Relaxed structures from a DFT study of these cases:
- H2 adsorbed on a full inhibitor layer of CF3COOH (bound by CF3COOH → C2O2F3* + ½ H2; 5.6 per nm²) on bare TiN(100)
- the reaction C2F3O2* + H2 → CF3COOH + H* at a full inhibitor layer of CF3COOH (bound by CF3COOH → C2O2F3* + ½ H2; 5.6 per nm²) on bare TiN(100)

They can include metastable forms and reference structures, such as a clean host or a free molecule. Learned potentials proposed many of the starting structures, and made any amorphous part.

A slab (C20F30N80O20Ti80), relaxed in r2SCAN+rVV10 with the first 80 atoms held:
230
Lattice="13.3585 0 0 0 13.3585 0 0 0 27.5" pbc="T T F"
N 0 0 6
N 6.679 0 6
Ti 4.676 0.668 6
Ti 11.355 0.668 6
N 2.672 1.336 6
N 9.351 1.336 6
Ti 0.668 2.004 6
Ti 7.347 2.004 6
N 5.343 2.672 6
N 12.023 2.672 6
Ti 3.34 3.34 6
Ti 10.019 3.34 6
N 1.336 4.008 6
N 8.015 4.008 6
Ti 6.011 4.676 6
Ti 12.691 4.676 6
N 4.008 5.343 6
N 10.687 5.343 6
Ti 2.004 6.011 6
Ti 8.683 6.011 6
N 0 6.679 6
N 6.679 6.679 6
Ti 4.676 7.347 6
Ti 11.355 7.347 6
N 2.672 8.015 6
N 9.351 8.015 6
Ti 0.668 8.683 6
Ti 7.347 8.683 6
N 5.343 9.351 6
N 12.023 9.351 6
Ti 3.34 10.019 6
Ti 10.019 10.019 6
N 1.336 10.687 6
N 8.015 10.687 6
Ti 6.011 11.355 6
Ti 12.691 11.355 6
N 4.008 12.023 6
N 10.687 12.023 6
Ti 2.004 12.691 6
Ti 8.683 12.691 6
Ti 0 0 8.112
Ti 6.679 0 8.112
N 4.676 0.668 8.112
N 11.355 0.668 8.112
Ti 2.672 1.336 8.112
Ti 9.351 1.336 8.112
N 0.668 2.004 8.112
N 7.347 2.004 8.112
Ti 5.343 2.672 8.112
Ti 12.023 2.672 8.112
N 3.34 3.34 8.112
N 10.019 3.34 8.112
Ti 1.336 4.008 8.112
Ti 8.015 4.008 8.112
N 6.011 4.676 8.112
N 12.691 4.676 8.112
Ti 4.008 5.343 8.112
Ti 10.687 5.343 8.112
N 2.004 6.011 8.112
N 8.683 6.011 8.112
Ti 0 6.679 8.112
Ti 6.679 6.679 8.112
N 4.676 7.347 8.112
N 11.355 7.347 8.112
Ti 2.672 8.015 8.112
Ti 9.351 8.015 8.112
N 0.668 8.683 8.112
N 7.347 8.683 8.112
Ti 5.343 9.351 8.112
Ti 12.023 9.351 8.112
N 3.34 10.019 8.112
N 10.019 10.019 8.112
Ti 1.336 10.687 8.112
Ti 8.015 10.687 8.112
N 6.011 11.355 8.112
N 12.691 11.355 8.112
Ti 4.008 12.023 8.112
Ti 10.687 12.023 8.112
N 2.004 12.691 8.112
N 8.683 12.691 8.112
Ti 4.679 0.672 10.23
Ti 11.354 0.67 10.219
N 9.349 1.34 10.25
Ti 0.675 2.008 10.232
Ti 7.34 2.006 10.228
Ti 3.334 3.335 10.231
Ti 10.023 3.345 10.231
Ti 6.019 4.674 10.228
Ti 12.684 4.672 10.232
Ti 2.004 6.008 10.219
Ti 8.68 6.006 10.23
Ti 4.674 7.342 10.217
Ti 11.358 7.35 10.228
N 2.67 8.016 10.245
Ti 0.66 8.684 10.225
Ti 7.352 8.683 10.219
N 5.344 9.349 10.248
Ti 3.341 10.023 10.218
Ti 10.018 10.017 10.218
N 8.014 10.689 10.248
Ti 6.007 11.354 10.218
Ti 12.699 11.354 10.226
N 10.689 12.023 10.245
Ti 2 12.687 10.228
Ti 8.683 12.695 10.216
N 0.001 0.002 10.254
N 6.679 0 10.257
N 2.673 1.332 10.266
N 5.34 2.674 10.264
N 12.025 2.671 10.263
N 1.334 4.008 10.263
N 8.017 4.005 10.263
N 4.009 5.339 10.25
N 10.686 5.347 10.265
N -0.001 6.678 10.253
N 6.68 6.68 10.258
N 9.352 8.012 10.251
N 12.021 9.354 10.262
N 1.337 10.684 10.262
N 4.007 12.026 10.251
N 4.699 0.678 12.301
N 11.334 0.658 12.284
N 0.692 2.013 12.304
N 7.323 1.993 12.301
N 3.315 3.328 12.302
N 10.043 3.351 12.302
N 6.036 4.687 12.3
N 12.667 4.666 12.303
N 2.025 6.022 12.284
N 8.66 6.001 12.301
N 4.655 7.337 12.284
N 11.375 7.365 12.299
Ti 2.681 8.008 12.341
N 0.645 8.674 12.295
N 7.367 8.695 12.286
Ti 5.342 9.351 12.35
N 3.362 10.027 12.287
N 9.996 10.011 12.288
Ti 8.014 10.684 12.35
N 5.991 11.343 12.286
N 12.714 11.364 12.294
Ti 10.675 12.029 12.341
N 1.984 12.673 12.299
N 8.703 12.702 12.283
Ti 2.673 1.325 12.385
Ti 9.351 1.333 12.352
Ti 5.341 2.68 12.382
Ti 12.024 2.662 12.38
Ti 1.335 4.018 12.38
Ti 8.018 3.998 12.383
Ti 4.008 5.348 12.352
Ti 10.684 5.355 12.384
Ti 0.001 6.689 12.357
Ti 6.677 6.684 12.369
Ti 9.351 8.021 12.356
Ti 12.013 9.368 12.383
Ti 1.349 10.67 12.383
Ti 4.01 12.019 12.356
Ti 13.356 13.348 12.359
Ti 6.684 13.355 12.369
O 2.529 8.263 14.343
O 10.83 11.775 14.344
O 13.227 0.294 14.374
O 2.87 0.964 14.424
O 9.224 1.627 14.361
O 12.219 2.309 14.409
O 5.14 3.035 14.41
O 8.22 3.645 14.411
O 1.142 4.371 14.407
O 4.136 5.052 14.361
O 10.492 5.716 14.424
O 0.133 6.386 14.373
O 6.484 7.029 14.398
O 9.477 7.727 14.36
O 5.483 9.048 14.361
O 11.845 9.766 14.423
O 1.517 10.274 14.422
O 7.876 10.99 14.36
O 3.884 12.311 14.361
O 6.878 13.011 14.397
C 12.79 1.326 14.941
C 8.778 2.65 14.937
C 4.585 4.031 14.936
C 0.573 5.355 14.94
C 9.941 6.716 14.945
C 5.97 8.041 14.931
C 1.965 9.218 14.932
C 11.399 10.823 14.932
C 7.393 11.999 14.931
C 3.423 13.324 14.945
C 1.74 9.011 16.449
C 11.634 11.036 16.446
C 13.076 1.433 16.459
C 9.018 2.719 16.462
C 4.358 3.966 16.463
C 0.299 5.252 16.46
C 9.719 6.705 16.477
C 5.981 8.104 16.475
C 7.394 11.941 16.475
C 3.655 13.34 16.476
F 0.747 2.274 16.61
F 12.629 4.411 16.622
F 12.944 11.204 16.642
F 4.817 0.62 16.698
F 3.387 3.075 16.694
F 9.991 3.611 16.68
F 8.557 6.07 16.709
F 0.432 8.843 16.657
F 9.401 1.545 16.945
F 3.979 5.142 16.946
F 2.374 7.922 16.88
F 9.63 7.942 16.949
F 7.116 8.704 16.857
F 4.953 8.819 16.928
F 8.428 11.231 16.922
F 6.264 11.341 16.869
F 11.005 12.127 16.878
F 0.059 0.263 16.977
F 13.32 6.423 16.978
F 5.939 6.894 17.016
F 3.751 12.105 16.95
F 7.439 13.155 17.01
F 2.692 0.609 17.13
F 12.028 1.9 17.125
F 7.927 3.117 17.106
F 5.456 3.571 17.099
F 1.352 4.787 17.119
F 10.686 6.077 17.126
F 11.224 9.99 17.156
F 2.155 10.06 17.151

A slab (C20F30H2N80O20Ti80), relaxed in r2SCAN+rVV10 with the first 80 atoms held:
232
Lattice="13.3585 0 0 0 13.3585 0 0 0 27.5" pbc="T T F"
N 0 0 6
N 6.679 0 6
Ti 4.676 0.668 6
Ti 11.355 0.668 6
N 2.672 1.336 6
N 9.351 1.336 6
Ti 0.668 2.004 6
Ti 7.347 2.004 6
N 5.343 2.672 6
N 12.023 2.672 6
Ti 3.34 3.34 6
Ti 10.019 3.34 6
N 1.336 4.008 6
N 8.015 4.008 6
Ti 6.011 4.676 6
Ti 12.691 4.676 6
N 4.008 5.343 6
N 10.687 5.343 6
Ti 2.004 6.011 6
Ti 8.683 6.011 6
N 0 6.679 6
N 6.679 6.679 6
Ti 4.676 7.347 6
Ti 11.355 7.347 6
N 2.672 8.015 6
N 9.351 8.015 6
Ti 0.668 8.683 6
Ti 7.347 8.683 6
N 5.343 9.351 6
N 12.023 9.351 6
Ti 3.34 10.019 6
Ti 10.019 10.019 6
N 1.336 10.687 6
N 8.015 10.687 6
Ti 6.011 11.355 6
Ti 12.691 11.355 6
N 4.008 12.023 6
N 10.687 12.023 6
Ti 2.004 12.691 6
Ti 8.683 12.691 6
Ti 0 0 8.112
Ti 6.679 0 8.112
N 4.676 0.668 8.112
N 11.355 0.668 8.112
Ti 2.672 1.336 8.112
Ti 9.351 1.336 8.112
N 0.668 2.004 8.112
N 7.347 2.004 8.112
Ti 5.343 2.672 8.112
Ti 12.023 2.672 8.112
N 3.34 3.34 8.112
N 10.019 3.34 8.112
Ti 1.336 4.008 8.112
Ti 8.015 4.008 8.112
N 6.011 4.676 8.112
N 12.691 4.676 8.112
Ti 4.008 5.343 8.112
Ti 10.687 5.343 8.112
N 2.004 6.011 8.112
N 8.683 6.011 8.112
Ti 0 6.679 8.112
Ti 6.679 6.679 8.112
N 4.676 7.347 8.112
N 11.355 7.347 8.112
Ti 2.672 8.015 8.112
Ti 9.351 8.015 8.112
N 0.668 8.683 8.112
N 7.347 8.683 8.112
Ti 5.343 9.351 8.112
Ti 12.023 9.351 8.112
N 3.34 10.019 8.112
N 10.019 10.019 8.112
Ti 1.336 10.687 8.112
Ti 8.015 10.687 8.112
N 6.011 11.355 8.112
N 12.691 11.355 8.112
Ti 4.008 12.023 8.112
Ti 10.687 12.023 8.112
N 2.004 12.691 8.112
N 8.683 12.691 8.112
Ti 4.679 0.674 10.23
Ti 11.355 0.67 10.218
N 9.35 1.34 10.249
Ti 0.675 2.007 10.232
Ti 7.34 2.006 10.228
Ti 3.335 3.334 10.231
Ti 10.023 3.345 10.23
Ti 6.019 4.674 10.229
Ti 12.684 4.672 10.232
N 4.009 5.339 10.249
Ti 2.004 6.009 10.219
Ti 8.679 6.006 10.231
Ti 4.675 7.343 10.216
Ti 11.358 7.351 10.228
N 2.67 8.016 10.245
Ti 0.66 8.684 10.225
Ti 7.352 8.683 10.219
N 5.345 9.349 10.248
Ti 3.341 10.023 10.218
Ti 10.018 10.015 10.218
N 8.014 10.689 10.248
Ti 6.007 11.355 10.219
Ti 12.699 11.354 10.225
N 10.688 12.022 10.245
Ti 2.001 12.687 10.228
Ti 8.684 12.695 10.216
N 0.001 0.001 10.254
N 6.679 0 10.257
N 2.673 1.333 10.266
N 5.341 2.674 10.264
N 12.025 2.671 10.262
N 1.334 4.009 10.263
N 8.018 4.005 10.265
N 10.686 5.347 10.265
N -0.001 6.678 10.254
N 6.68 6.679 10.258
N 9.352 8.012 10.251
N 12.021 9.354 10.262
N 1.338 10.684 10.262
N 4.007 12.026 10.251
N 4.699 0.679 12.301
N 11.334 0.657 12.283
Ti 9.352 1.331 12.35
N 0.692 2.013 12.303
N 7.323 1.993 12.302
N 3.315 3.328 12.303
N 10.044 3.351 12.302
N 6.036 4.687 12.302
N 12.666 4.666 12.303
N 2.024 6.022 12.283
N 8.66 6 12.302
N 4.656 7.336 12.283
N 11.375 7.365 12.299
Ti 2.683 8.008 12.341
N 0.645 8.674 12.295
N 7.367 8.695 12.287
N 3.362 10.027 12.287
N 9.996 10.011 12.287
N 5.991 11.343 12.286
N 12.714 11.364 12.296
Ti 10.676 12.03 12.341
N 1.983 12.673 12.3
N 8.703 12.701 12.283
Ti 2.673 1.326 12.385
Ti 5.34 2.681 12.385
Ti 12.023 2.662 12.379
Ti 1.335 4.018 12.38
Ti 8.019 3.997 12.386
Ti 4.008 5.347 12.351
Ti 10.685 5.353 12.384
Ti 0.001 6.691 12.357
Ti 6.675 6.684 12.37
Ti 9.351 8.02 12.356
Ti 5.343 9.353 12.35
Ti 12.011 9.369 12.384
Ti 1.348 10.669 12.384
Ti 8.015 10.685 12.351
Ti 4.008 12.018 12.356
Ti -0.001 13.347 12.358
Ti 6.683 13.355 12.368
O 2.53 8.262 14.343
O 10.829 11.775 14.344
O 13.224 0.295 14.373
O 2.869 0.965 14.424
O 9.228 1.617 14.355
O 12.216 2.31 14.407
O 5.136 3.041 14.415
O 8.227 3.635 14.417
O 1.141 4.371 14.407
O 4.133 5.058 14.358
O 10.492 5.714 14.423
O 0.134 6.386 14.372
O 6.482 7.029 14.399
O 9.477 7.724 14.361
O 5.483 9.049 14.361
O 11.844 9.766 14.423
O 1.517 10.272 14.423
O 7.875 10.993 14.362
O 3.884 12.313 14.361
O 6.876 13.013 14.396
C 12.788 1.327 14.94
C 8.781 2.636 14.937
C 4.58 4.039 14.937
C 0.571 5.354 14.94
C 9.94 6.712 14.944
C 5.968 8.042 14.932
C 1.965 9.216 14.932
C 11.397 10.822 14.932
C 7.391 12.002 14.931
C 3.423 13.326 14.945
C 1.739 9.009 16.449
C 11.633 11.034 16.447
C 13.076 1.435 16.457
C 9.008 2.683 16.465
C 4.355 3.985 16.465
C 0.288 5.25 16.458
C 9.71 6.696 16.475
C 5.976 8.106 16.476
C 7.392 11.947 16.475
C 3.655 13.343 16.476
F 0.75 2.274 16.604
F 12.617 4.408 16.612
F 12.942 11.201 16.643
F 4.817 0.623 16.698
F 3.401 3.079 16.708
F 9.948 3.602 16.714
F 8.542 6.068 16.698
F 0.432 8.84 16.656
F 9.427 1.511 16.926
F 3.954 5.16 16.934
F 2.373 7.919 16.88
F 7.113 8.703 16.86
F 4.95 8.824 16.927
F 8.428 11.243 16.924
F 6.265 11.34 16.87
F 11.004 12.126 16.879
F 0.056 0.266 16.977
F 13.306 6.42 16.974
F 5.93 6.896 17.017
F 9.626 7.932 16.951
F 3.751 12.108 16.952
F 7.428 13.161 17.009
F 2.691 0.612 17.129
F 12.031 1.907 17.126
F 7.897 3.027 17.106
F 5.461 3.62 17.103
F 1.337 4.784 17.123
F 10.668 6.059 17.127
F 11.221 9.988 17.156
F 2.155 10.058 17.151
H 8.567 9.347 19.3
H 9.152 9.633 19.657

A slab (C20F30H2N80O20Ti80), relaxed in r2SCAN+rVV10 with the first 80 atoms held:
232
Lattice="13.3585 0 0 0 13.3585 0 0 0 27.5" pbc="T T F"
N 0 0 6
N 6.679 0 6
Ti 4.676 0.668 6
Ti 11.355 0.668 6
N 2.672 1.336 6
N 9.351 1.336 6
Ti 0.668 2.004 6
Ti 7.347 2.004 6
N 5.343 2.672 6
N 12.023 2.672 6
Ti 3.34 3.34 6
Ti 10.019 3.34 6
N 1.336 4.008 6
N 8.015 4.008 6
Ti 6.011 4.676 6
Ti 12.691 4.676 6
N 4.008 5.343 6
N 10.687 5.343 6
Ti 2.004 6.011 6
Ti 8.683 6.011 6
N 0 6.679 6
N 6.679 6.679 6
Ti 4.676 7.347 6
Ti 11.355 7.347 6
N 2.672 8.015 6
N 9.351 8.015 6
Ti 0.668 8.683 6
Ti 7.347 8.683 6
N 5.343 9.351 6
N 12.023 9.351 6
Ti 3.34 10.019 6
Ti 10.019 10.019 6
N 1.336 10.687 6
N 8.015 10.687 6
Ti 6.011 11.355 6
Ti 12.691 11.355 6
N 4.008 12.023 6
N 10.687 12.023 6
Ti 2.004 12.691 6
Ti 8.683 12.691 6
Ti 0 0 8.112
Ti 6.679 0 8.112
N 4.676 0.668 8.112
N 11.355 0.668 8.112
Ti 2.672 1.336 8.112
Ti 9.351 1.336 8.112
N 0.668 2.004 8.112
N 7.347 2.004 8.112
Ti 5.343 2.672 8.112
Ti 12.023 2.672 8.112
N 3.34 3.34 8.112
N 10.019 3.34 8.112
Ti 1.336 4.008 8.112
Ti 8.015 4.008 8.112
N 6.011 4.676 8.112
N 12.691 4.676 8.112
Ti 4.008 5.343 8.112
Ti 10.687 5.343 8.112
N 2.004 6.011 8.112
N 8.683 6.011 8.112
Ti 0 6.679 8.112
Ti 6.679 6.679 8.112
N 4.676 7.347 8.112
N 11.355 7.347 8.112
Ti 2.672 8.015 8.112
Ti 9.351 8.015 8.112
N 0.668 8.683 8.112
N 7.347 8.683 8.112
Ti 5.343 9.351 8.112
Ti 12.023 9.351 8.112
N 3.34 10.019 8.112
N 10.019 10.019 8.112
Ti 1.336 10.687 8.112
Ti 8.015 10.687 8.112
N 6.011 11.355 8.112
N 12.691 11.355 8.112
Ti 4.008 12.023 8.112
Ti 10.687 12.023 8.112
N 2.004 12.691 8.112
N 8.683 12.691 8.112
N 0.002 0 10.249
Ti 4.679 0.674 10.229
Ti 11.357 0.67 10.212
N 9.349 1.34 10.241
Ti 0.675 2.007 10.229
Ti 7.338 2.008 10.226
Ti 3.337 3.335 10.228
Ti 10.024 3.347 10.231
Ti 6.021 4.675 10.232
Ti 12.684 4.674 10.234
N 4.009 5.34 10.248
Ti 2.002 6.011 10.219
Ti 8.679 6.005 10.236
Ti 4.675 7.343 10.216
Ti 11.358 7.35 10.236
N 2.669 8.016 10.246
Ti 0.658 8.682 10.23
Ti 7.353 8.682 10.221
N 5.345 9.349 10.245
Ti 3.339 10.022 10.217
Ti 10.018 10.012 10.22
N 8.013 10.688 10.249
Ti 6.006 11.355 10.217
Ti 12.699 11.351 10.222
N 10.688 12.02 10.239
Ti 2.001 12.687 10.226
Ti 8.682 12.693 10.21
N 6.678 0.001 10.254
N 2.673 1.332 10.264
N 5.341 2.676 10.265
N 12.025 2.671 10.263
N 1.334 4.009 10.258
N 8.018 4.005 10.269
N 10.685 5.347 10.268
N 6.68 6.679 10.263
N 13.357 6.678 10.261
N 9.352 8.011 10.256
N 12.02 9.353 10.268
N 1.337 10.683 10.262
N 4.006 12.026 10.251
N 4.698 0.681 12.3
N 11.335 0.657 12.272
Ti 9.355 1.326 12.333
N 0.692 2.011 12.301
N 7.323 1.992 12.297
N 3.317 3.328 12.299
N 10.045 3.348 12.306
N 6.036 4.687 12.307
N 12.668 4.664 12.306
Ti 4.004 5.35 12.348
N 2.024 6.022 12.284
N 8.658 5.997 12.311
N 4.654 7.338 12.283
N 11.376 7.365 12.307
Ti 2.68 8.01 12.345
N 0.644 8.674 12.304
N 7.366 8.695 12.292
Ti 5.341 9.356 12.344
N 3.361 10.029 12.285
N 9.995 10.011 12.29
N 5.991 11.346 12.283
N 12.713 11.365 12.291
Ti 10.673 12.033 12.33
N 1.984 12.674 12.297
N 8.701 12.7 12.273
Ti 13.356 13.345 12.35
Ti 6.681 0 12.362
Ti 2.673 1.324 12.382
Ti 5.336 2.685 12.388
Ti 12.025 2.66 12.38
Ti 1.338 4.01 12.371
Ti 8.023 3.988 12.395
Ti 10.681 5.349 12.39
Ti 0.004 6.684 12.374
Ti 6.672 6.685 12.379
Ti 9.345 8.017 12.366
Ti 12.011 9.377 12.396
Ti 1.349 10.671 12.383
Ti 8.014 10.688 12.354
Ti 4.008 12.02 12.357
O 9.243 1.564 14.33
O 2.539 8.278 14.347
O 5.477 9.08 14.349
O 10.802 11.812 14.324
O 13.217 0.274 14.358
O 2.876 0.976 14.422
O 12.218 2.293 14.413
O 5.142 3.06 14.422
O 8.248 3.58 14.434
O 1.184 4.339 14.387
O 4.134 5.075 14.351
O 10.543 5.73 14.427
O 0.172 6.352 14.404
O 6.469 7.058 14.418
O 9.508 7.732 14.372
O 11.85 9.826 14.443
O 1.529 10.291 14.421
O 7.873 11.012 14.367
O 3.887 12.322 14.363
O 6.875 13.033 14.383
C 12.792 1.305 14.934
C 8.804 2.572 14.935
C 4.614 4.075 14.94
C 0.641 5.324 14.949
C 10.099 6.782 14.947
C 5.973 8.086 14.936
C 1.992 9.244 14.936
C 11.377 10.877 14.935
C 7.397 12.03 14.927
C 3.438 13.342 14.944
H 7.902 5.447 16.049
C 13.129 1.404 16.44
C 10.419 7.048 16.436
F 11.565 7.74 16.44
C 3.708 0.023 16.468
F 0.817 2.231 16.541
C 9.041 2.555 16.465
C 4.513 4.103 16.482
C 0.458 5.192 16.481
C 6.021 8.22 16.476
C 1.81 9.065 16.461
C 11.537 11.119 16.46
C 7.414 12.012 16.472
F 4.895 0.629 16.645
F 12.723 4.441 16.678
F 0.518 8.832 16.696
F 9.584 1.403 16.842
F 9.882 3.543 16.778
H 8.064 5.575 16.761
F 7.166 8.836 16.794
F 12.83 11.115 16.774
F 11.028 12.306 16.794
F 0.121 0.227 16.94
F 3.701 3.122 16.883
F 4.028 5.264 16.906
F 2.51 8.024 16.907
F 5.008 8.961 16.918
F 8.454 11.319 16.927
F 6.29 11.422 16.896
F 5.71 3.915 17.032
F 1.502 4.6 17.045
F 9.478 7.784 17.016
F 3.778 12.155 16.967
F 7.46 13.24 16.973
F 2.783 0.695 17.133
F 7.904 2.729 17.131
F 10.591 5.943 17.143
F 0.276 6.358 17.074
F 5.99 7.041 17.083
F 2.178 10.154 17.128
F 12.124 1.891 17.154
F 10.917 10.179 17.168

A slab (C20F30N80O20Ti80), relaxed in r2SCAN+rVV10 with the first 80 atoms held:
230
Lattice="13.3585 0 0 0 13.3585 0 0 0 27.5" pbc="T T F"
N 0 0 6
N 6.679 0 6
Ti 4.676 0.668 6
Ti 11.355 0.668 6
N 2.672 1.336 6
N 9.351 1.336 6
Ti 0.668 2.004 6
Ti 7.347 2.004 6
N 5.343 2.672 6
N 12.023 2.672 6
Ti 3.34 3.34 6
Ti 10.019 3.34 6
N 1.336 4.008 6
N 8.015 4.008 6
Ti 6.011 4.676 6
Ti 12.691 4.676 6
N 4.008 5.343 6
N 10.687 5.343 6
Ti 2.004 6.011 6
Ti 8.683 6.011 6
N 0 6.679 6
N 6.679 6.679 6
Ti 4.676 7.347 6
Ti 11.355 7.347 6
N 2.672 8.015 6
N 9.351 8.015 6
Ti 0.668 8.683 6
Ti 7.347 8.683 6
N 5.343 9.351 6
N 12.023 9.351 6
Ti 3.34 10.019 6
Ti 10.019 10.019 6
N 1.336 10.687 6
N 8.015 10.687 6
Ti 6.011 11.355 6
Ti 12.691 11.355 6
N 4.008 12.023 6
N 10.687 12.023 6
Ti 2.004 12.691 6
Ti 8.683 12.691 6
Ti 0 0 8.112
Ti 6.679 0 8.112
N 4.676 0.668 8.112
N 11.355 0.668 8.112
Ti 2.672 1.336 8.112
Ti 9.351 1.336 8.112
N 0.668 2.004 8.112
N 7.347 2.004 8.112
Ti 5.343 2.672 8.112
Ti 12.023 2.672 8.112
N 3.34 3.34 8.112
N 10.019 3.34 8.112
Ti 1.336 4.008 8.112
Ti 8.015 4.008 8.112
N 6.011 4.676 8.112
N 12.691 4.676 8.112
Ti 4.008 5.343 8.112
Ti 10.687 5.343 8.112
N 2.004 6.011 8.112
N 8.683 6.011 8.112
Ti 0 6.679 8.112
Ti 6.679 6.679 8.112
N 4.676 7.347 8.112
N 11.355 7.347 8.112
Ti 2.672 8.015 8.112
Ti 9.351 8.015 8.112
N 0.668 8.683 8.112
N 7.347 8.683 8.112
Ti 5.343 9.351 8.112
Ti 12.023 9.351 8.112
N 3.34 10.019 8.112
N 10.019 10.019 8.112
Ti 1.336 10.687 8.112
Ti 8.015 10.687 8.112
N 6.011 11.355 8.112
N 12.691 11.355 8.112
Ti 4.008 12.023 8.112
Ti 10.687 12.023 8.112
N 2.004 12.691 8.112
N 8.683 12.691 8.112
Ti 4.681 0.673 10.231
Ti 11.354 0.671 10.22
Ti 0.675 2.008 10.232
Ti 7.34 2.003 10.231
Ti 3.335 3.336 10.231
Ti 10.024 3.344 10.231
Ti 6.018 4.675 10.23
Ti 12.684 4.672 10.232
Ti 2.004 6.009 10.219
Ti 8.678 6.007 10.231
Ti 4.674 7.341 10.216
Ti 11.357 7.35 10.228
N 2.67 8.016 10.245
Ti 0.66 8.684 10.226
Ti 7.352 8.68 10.217
N 5.344 9.35 10.243
Ti 3.339 10.024 10.217
Ti 10.02 10.014 10.217
N 8.015 10.688 10.243
Ti 6.007 11.357 10.217
Ti 12.699 11.353 10.225
N 10.689 12.022 10.245
Ti 2.001 12.688 10.228
Ti 8.684 12.697 10.217
N 0.001 0.001 10.253
N 6.68 0 10.262
N 2.674 1.333 10.265
N 9.35 1.341 10.252
N 5.342 2.674 10.263
N 12.025 2.671 10.263
N 1.334 4.009 10.263
N 8.017 4.005 10.264
N 4.009 5.339 10.252
N 10.685 5.347 10.264
N -0.001 6.678 10.253
N 6.678 6.68 10.261
N 9.352 8.011 10.252
N 12.021 9.354 10.262
N 1.337 10.684 10.263
N 4.007 12.027 10.251
N 4.701 0.678 12.302
N 11.334 0.658 12.286
N 0.693 2.013 12.302
N 7.324 1.991 12.301
N 3.315 3.328 12.305
N 10.043 3.351 12.304
N 6.034 4.688 12.3
N 12.666 4.666 12.302
N 2.024 6.021 12.286
N 8.657 6.001 12.302
N 4.654 7.338 12.283
N 11.374 7.364 12.3
Ti 2.685 8.007 12.34
N 0.645 8.674 12.295
N 7.366 8.693 12.284
Ti 5.341 9.361 12.34
N 3.361 10.029 12.285
N 9.998 10.009 12.285
Ti 8.019 10.677 12.339
N 5.993 11.345 12.284
N 12.714 11.364 12.295
Ti 10.675 12.032 12.341
N 1.985 12.674 12.299
N 8.705 12.701 12.283
Ti 2.672 1.33 12.381
Ti 9.353 1.339 12.358
Ti 5.34 2.675 12.381
Ti 12.025 2.659 12.381
Ti 1.333 4.02 12.381
Ti 8.018 4.004 12.381
Ti 4.004 5.341 12.357
Ti 10.687 5.349 12.381
Ti 0 6.693 12.356
Ti 6.668 6.692 12.378
Ti 9.352 8.016 12.359
Ti 12.01 9.37 12.385
Ti 1.349 10.668 12.385
Ti 4.007 12.022 12.358
Ti 0 13.345 12.356
Ti 6.69 13.346 12.381
O 2.534 8.26 14.341
O 5.469 9.085 14.34
O 7.889 10.95 14.338
O 10.825 11.777 14.342
O 13.237 0.287 14.37
O 2.877 0.982 14.419
O 9.192 1.63 14.368
O 12.228 2.3 14.409
O 5.167 3.035 14.408
O 8.182 3.644 14.408
O 1.124 4.375 14.412
O 4.16 5.051 14.367
O 10.476 5.691 14.417
O 0.119 6.391 14.37
O 6.45 7.059 14.416
O 9.473 7.708 14.367
O 11.838 9.768 14.424
O 1.514 10.266 14.427
O 3.883 12.324 14.364
O 6.904 12.973 14.422
C 12.804 1.319 14.939
C 8.663 2.614 14.94
C 4.676 4.061 14.94
C 0.542 5.355 14.939
C 9.914 6.682 14.942
C 5.936 8.08 14.932
C 1.959 9.208 14.932
C 11.389 10.823 14.933
C 7.413 11.948 14.934
C 3.432 13.345 14.943
C 0.225 5.24 16.45
C 1.711 8.979 16.443
C 3.682 0.008 16.469
C 13.092 1.425 16.455
C 8.537 2.507 16.477
C 4.756 4.144 16.482
C 9.637 6.638 16.463
C 5.898 8.178 16.475
C 11.609 11.031 16.451
C 7.425 11.826 16.476
F 0.739 2.293 16.615
F 12.579 4.365 16.583
F 8.365 6.244 16.627
F 0.399 8.812 16.625
F 4.949 0.401 16.664
F 12.916 11.2 16.663
F 7.278 2.154 16.765
F 6.01 4.467 16.821
F 2.334 7.879 16.865
F 7.062 8.694 16.889
F 4.91 8.982 16.867
F 8.404 11.012 16.871
F 6.251 11.305 16.858
F 10.973 12.123 16.877
F 0.115 0.262 16.965
F 9.365 1.59 16.963
F 4.452 2.977 17.04
F 3.929 5.069 16.954
F 13.185 6.397 16.959
F 5.733 6.996 17.046
F 9.778 7.844 17.003
F 3.534 12.151 16.985
F 2.871 0.843 17.1
F 12.026 1.855 17.123
F 8.798 3.669 17.066
F 1.279 4.81 17.136
F 10.433 5.789 17.095
F 7.583 12.995 17.073
F 2.118 10.012 17.171
F 11.191 9.986 17.154
